We ran RPBE//r2SCAN+rVV10 on monolayer MoS₂ with 2.9 × 10¹⁴ cm⁻² of its sulfur atoms replaced by chlorine (1.40 nm² supercell) and found that its change in vacuum level on surface modification, aligned to the potential in the slab interior is -0.13 eV.

When β-phase Si₃N₄(0001) with 6.0 NH₂ and 6.0 NH per nm² and 4.0 HCl per nm² adsorbed on it (1.50 nm² supercell) is calculated with r2SCAN+rVV10, the change in vacuum level on surface modification, aligned to the potential in the slab interior is 1.94 eV.

We ran RPBE//r2SCAN+rVV10 on initially bare Si(111), with adatoms and rest atoms (2×2), after adsorbing 15.6 H per nm² (1.53 nm² cell) (remark: a rebuilt layer, which a real surface needn't reach; r2SCAN+rVV10 missed its lab check on level shifts) and found that its change in vacuum level on surface modification, aligned to the potential in the slab interior is -0.13 eV.

When hydroxylated MgO(111), with 13.1 bridging OH per nm², after adsorbing 6.6 HF per nm² (0.92 nm² cell) is calculated with rev-vdW-DF2//r2SCAN+rVV10 (remark: a rebuilt layer, which a real surface needn't reach), the change in vacuum level on surface modification, aligned to the potential in the slab interior is 2.01 eV.

We ran RPBE//r2SCAN+rVV10 on hydroxylated anatase TiO₂(001) with a terminal OH coverage of 4.7 per nm², in which 1.6 OH per nm² have been replaced by Br (1.28 nm² supercell) (remark: a rebuilt layer, which a real surface needn't reach) and found that its change in vacuum level on surface modification, aligned to the potential in the slab interior is 0.24 eV.

We ran HSE06//r2SCAN+rVV10 on hydroxylated α-cristobalite SiO₂(101) (4.9 single silanols/nm²) after adsorption of 4.9 HF/nm² (1.63 nm² supercell) and found that its change in vacuum level on surface modification, aligned to the potential in the slab interior is 1.03 eV.

We ran RPBE//r2SCAN+rVV10 on initially bare InP(110), after adsorbing 8.2 HBr per nm² (1.47 nm² cell) (remark: a rebuilt layer, which a real surface needn't reach; r2SCAN+rVV10 missed its lab check on level shifts) and found that its change in vacuum level on surface modification, aligned to the potential in the slab interior is 0.33 eV.

We ran r2SCAN+rVV10 on a reorganized form of the bare monoclinic HfO₂ (001) facet after HCl adsorption to a coverage of 5.7 nm⁻² (1.05 nm² supercell) (remark: a rebuilt layer, which a real surface needn't reach) and found that its change in vacuum level on surface modification, aligned to the potential in the slab interior is 0.05 eV.

We ran RPBE//r2SCAN+rVV10 on a rearranged surface-fluorinated m-ZrO₂(1̄11) slab bearing F, with HF adsorbed at an areal density of 1.5 nm⁻² (1.33 nm² supercell) and found that its change in vacuum level on surface modification, aligned to the potential in the slab interior is -0.05 eV.

We ran HSE06//r2SCAN+rVV10 on hydroxylated wurtzite ZnO(0001) with 5.6 bridging OH per nm², in which 5.5 OH per nm² have been swapped for F (1.08 nm² supercell) (remark: the polar slab has an unscreened field) and found that its change in vacuum level on surface modification, aligned to the potential in the slab interior is 2.66 eV.

We ran RPBE//r2SCAN+rVV10 on GaN(0001) with 75% of the surface Ga atoms terminated by OH and 25% by H₂O, after adsorption of 5.7 HCl/nm² (1.05 nm² supercell) (remark: a rebuilt layer, which a real surface needn't reach; the polar slab has an unscreened field; the starting surface has a lower form) and found that its change in vacuum level on surface modification, aligned to the potential in the slab interior is 0.71 eV.

We ran RPBE//r2SCAN+rVV10 on AlN(10-10), with one OH on each top Al and one H on each top N, after adsorbing 1.1 HCl per nm² (0.93 nm² supercell) (remark: the starting surface has a lower form) and found that its change in vacuum level on surface modification, aligned to the potential in the slab interior is 0.36 eV.

We ran HSE06//r2SCAN+rVV10 on a rearranged form of amorphous Al2O3 with OH, after replacing 5.4 OH per nm² by Cl (1.11 nm² cell) (remark: a rebuilt layer, which a real surface needn't reach; one patch of a glass that a learned potential made) and found that its change in vacuum level on surface modification, aligned to the potential in the slab interior is 2.86 eV.

When Ge(111), H-capped at every top Ge atom, with I in place of 7.2 H per nm² (1.25 nm² supercell) is calculated with r2SCAN+rVV10 (remark: this method missed its lab check on level shifts), the change in vacuum level on surface modification, aligned to the potential in the slab interior is 0.76 eV.

When initially bare Si0.5Ge0.5(100), with buckled dimers (p(2×2)), after adsorbing 3.3 HF per nm² (1.23 nm² supercell) is calculated with HSE06//r2SCAN+rVV10 (remark: one random arrangement of the alloy; r2SCAN+rVV10 missed its lab check on level shifts), the change in vacuum level on surface modification, aligned to the potential in the slab interior is 0.49 eV.

When initially bare bixbyite In2O3(111), after replacing 5.1 O per nm² by S (1.78 nm² cell) is calculated with rev-vdW-DF2//r2SCAN+rVV10, the change in vacuum level on surface modification, aligned to the potential in the slab interior is 0.63 eV.

We ran RPBE//r2SCAN+rVV10 on 4H-SiC(0001), with one H on each top Si atom, after adsorbing 6.1 HCl per nm² (0.98 nm² supercell) (remark: a rebuilt layer, which a real surface needn't reach; on the hexagonally stacked one of this polytype's two terraces; r2SCAN+rVV10 missed its lab check on level shifts) and found that its change in vacuum level on surface modification, aligned to the potential in the slab interior is 0.14 eV.